## free-standing HfO2 slab (parent phase: antipolar orthorhombic Pbca, orientation: (010), cation layers: 6), hkl in the 10.0 × 5.2 × 5.0 Å cell setting, 2 HF/50 Å² adsorbed on each face
r²SCAN+rVV10 results
remark: not checked against measurements
change from the bulk in the spacing between cation layers 1 and 2 (counted from the surface, mean of both faces): -1.1 %
change from the bulk in the spacing between cation layers 2 and 3 (counted from the surface, mean of both faces): 0.4 %
change from the bulk in the spacing between cation layers 3 and 4 (counted from the surface, mean of both faces): -0.2 %

## substrate-free film of 8 cation layers cut parallel to (001) from crystalline GeO2 of the α-PbO2 structure type (Pbcn), pristine surface, indexed using lattice parameters 4.3, 5.3 and 4.8 Å
r²SCAN+rVV10 results
remark: this method missed its lab check
change from the bulk in the spacing between cation layers 1 and 2 (counted from the surface, mean of both faces): 0.6 %
change from the bulk in the spacing between cation layers 2 and 3 (counted from the surface, mean of both faces): 0.5 %
change from the bulk in the spacing between cation layers 3 and 4 (counted from the surface, mean of both faces): 0.0 %

## a free-standing (100) film of 6 cation layers cut from cubic (fluorite, Fm-3m) CeO2, with 1 × (O replaced by 2 F) on each face per 29 Å² cell
r²SCAN+rVV10 results
remark: not checked against measurements
change from the bulk in the spacing between cation layers 1 and 2 (counted from the surface, mean of both faces): 0.1 %
change from the bulk in the spacing between cation layers 2 and 3 (counted from the surface, mean of both faces): 0.2 %
change from the bulk in the spacing between cation layers 3 and 4 (counted from the surface, mean of both faces): 0.0 %

## free-standing La2O3 (10-10) thin film of 5 cation layers (hexagonal, P-3m1), pristine surface, indexed using lattice parameters 3.9, 3.9 and 6.1 Å
r²SCAN+rVV10 results
remark: this method missed its lab check
change from the bulk in the spacing between cation layers 1 and 2 (counted from the face with the higher vacuum level): -1.6 %
change from the bulk in the spacing between cation layers 2 and 3 (counted from the face with the higher vacuum level): 0.9 %
change from the bulk in the spacing between cation layers 3 and 4 (counted from the face with the higher vacuum level): 0.9 %
change from the bulk in the spacing between cation layers 4 and 5 (counted from the face with the higher vacuum level): -1.6 %

## a free-standing (101) film of 8 cation layers cut from polar orthorhombic (Pca21) Hf0.5Zr0.5O2, polar axis c, Hf and Zr in alternate planes, at -3% biaxial strain, bare
r²SCAN+rVV10 results
remark: this method missed its lab check; it may have no barrier to the lower form; only metastable
change from the bulk in the spacing between cation layers 1 and 2 (counted from the polarization's positive face): 0.1 %
change from the bulk in the spacing between cation layers 2 and 3 (counted from the polarization's positive face): -3.4 %
change from the bulk in the spacing between cation layers 3 and 4 (counted from the polarization's positive face): -2.6 %
change from the bulk in the spacing between cation layers 4 and 5 (counted from the polarization's positive face): 3.6 %
change from the bulk in the spacing between cation layers 5 and 6 (counted from the polarization's positive face): 5.5 %
change from the bulk in the spacing between cation layers 6 and 7 (counted from the polarization's positive face): 5.2 %

## slab model of the tetragonal ZrO2 (110) surface (P42/nmc, free-standing, 6 cation layers), Miller indices based on a 3.6 × 3.6 × 5.2 Å unit cell, replacement of 3 O with 2 N, 1 such per 26 Å² cell on each surface
r²SCAN+rVV10 results
remark: not checked against measurements; it may have no barrier to the lower form; only metastable
change from the bulk in the spacing between cation layers 1 and 2 (counted from the surface, mean of both faces): -2.3 %
change from the bulk in the spacing between cation layers 2 and 3 (counted from the surface, mean of both faces): 0.3 %
change from the bulk in the spacing between cation layers 3 and 4 (counted from the surface, mean of both faces): -1.0 %